First-principles data

At the r2SCANh level, Ga₁₆N₁₅P (Im3̄m, No. 229) shows a calculated band gap including spin-orbit coupling of 0.70 eV, a calculated density of 7.23 g/cm³ and an energy relative to competing phases of 580 meV per atom.
At the r2SCAN level, Hf₃OZn(001) surface (Cmcm, No. 63) shows an E_surf of 2.0 J/m2.
According to r2SCAN+U, Ca₂MnO₆W (P2₁/c, No. 14) has a ΔHf of -2.8 eV/atom.
At the r2SCAN, against HSE06's band edges level, Cᵢ in ordered Sc₀.₂₅Al₀.₇₅N (Cm, No. 8) shows a defect donor level below the conduction band edge of 2.01 eV, an energy of the defect's acceptor level (E_VBM = 0) of 3.02 eV and a deepest defect transition level, from the nearer of the VBM and CBM of 2.01 eV.
According to B3LYP, Mg26NiSe27 (Fm-3m) has a ΔHf of -1.4 eV/atom.
At the r2SCAN+U+rVV10 level, Cl₅Cs₃Mn (I4/mcm, No. 140) (remark: the magnetic order is undecided) shows a magnetic moment of 0.0 μB/atom.
At the r2SCAN level, the (110) surface of Ca5Ga6O14 (Cmc21) shows an ionization potential of 6.0 eV.
According to r2SCAN, AgCd₂InS₄ (Cm, No. 8) has a calculated density of 4.77 g/cm³, an energy relative to competing phases of 24 meV per atom and an atomisation energy per atom of 3.07 eV/atom.
At the r2SCAN level, the (221) surface of Ti6InBi (Pm-3) shows an E_surf of 1.7 J/m2.
According to RPBE, cubic Laves phase W₂Zr (remark: −0.99 eV and −0.71 eV on other faces) has a ΔE_H (RPBE) of -0.96 eV.
At the r2SCAN+U level, MnO₆Ti₂Zn (R3, No. 146) shows a calculated density of 4.88 g/cm³ and an energy relative to competing phases of 9 meV per atom.
According to r2SCAN, In₃Se₄(0001) surface (R3̄m, No. 166) has a workfunction of 5.1 eV.
According to r2SCAN, RhScZn(130) surface (Cmcm, No. 63) has a workfunction of 3.8 eV.
According to r2SCAN, MoSi₂Zr₂ (P4/mbm, No. 127) has a γ (most stable face and termination) of 2.11 J/m2.
At the r2SCAN level, A15 Cr₃Ge shows a modulus of rigidity (G) of 105 GPa and a Young modulus of 212 GPa.
At the r2SCAN+rVV10 level, neutral V_{Cd} in ordered CdSe₀.₅S₀.₅ (P3m1, No. 156) shows a vacancy-induced change in total magnetic moment of 0.00 μB.
According to r2SCAN, Fe₄Ge₇Zr₄ (I4/mmm, No. 139) has a modulus of rigidity (G) of 86 GPa and a Young modulus of 214 GPa.
According to r2SCAN, CaIn₂(101̄2) surface (P6₃/mmc, No. 194) has a r²SCAN adsorption energy of N of -0.22 eV.
At the HSE06 level, Ca₇GeO₄₈Pt₂₄ (Cmm2, No. 35) shows a ΔHf of -1.0 eV/atom.
At the r2SCAN level, ordered Mn₅Ge₁.₅Si₁.₅ (Amm2, No. 38) shows a modulus of rigidity (G) of 77 GPa and a Young modulus of 192 GPa.
According to r2SCAN, Ga₉La₂Ru₃(010) surface (Cmcm, No. 63) has a workfunction of 3.5 eV.
At the r2SCAN+rVV10 level, Na₂O₄SnZn (Pc, No. 7) shows a ΔHf of -1.8 eV/atom.
At the r2SCAN+D4 level, SeTeTi (P3m1, No. 156) shows a modulus of rigidity (G) of 20 GPa and a Young modulus of 48 GPa.
At the r2SCAN+U level, CaCoOTe (P63mc) shows a calculated VBM–CBM gap of 1.4 eV.